Computed values

fluorinated monoclinic HfO2(-111) surface (18.3 F/nm²), surface F atom (bonded to 2 Hf; 3.1 Å below the adsorbate-free surface's top heavy atom) beside intact adsorbed MgCp2, 0.76 nm⁻² coverage | HSE06 ΔSCF on r²SCAN+rVV10 geometries (remark: its lab check passed, but had no case like this; the surface is metastable, as it has a lower form; partly dissociated, with a bond stretched by over 18%; a bond of the surface opens) | F 1s binding energy (referenced to the vacuum level of the adsorbate-free surface, calibrated to one measured line) 693.45 eV